DFT results

| formula | system | theory | remark | O 1s BE (vs. E_vac of the adsorbate-free surface, one-point calibration to experiment) [eV] | binding energy offset of the oxygen 1s photoemission peak from the substrate's own peak [eV] |
|---|---|---|---|---|---|
| amorphous SiO2 bearing 4.1 OH groups per square nanometer | O atom (in C4H10AlO; bonded to C and Al; accepting 2 H bonds from O) of the adsorbed product of the step O-H* + AlMe2(OiPr) → O-AlMe(OiPr)* + CH4, at a coverage of 0.69/nm² | HSE06 ΔSCF on r²SCAN+rVV10 geometries | its lab check passed, but had no case like this; one small patch, and a learned potential made the glass; the surface is metastable, as it has a lower form; the product may have lower forms | 537.03 | -1.14 |
| hydroxylated monoclinic HfO2(001), with 7.6 bridging OH per nm² | surface O atom (bonded to Mo of the adsorbate; 4.3 Å above the adsorbate-free surface's top heavy atom) beside reacted MoF6 (split into F5MoO (with O from the slab, on Hf) and F (on Hf)), coverage 0.95 per nm² | HSE06 ΔSCF on r²SCAN+rVV10 geometries | its lab check passed, but had no case like this; other products may be lower; less sure, as electrons probably drifted into a level that the hole pulls down | 537.76 | 2.45 |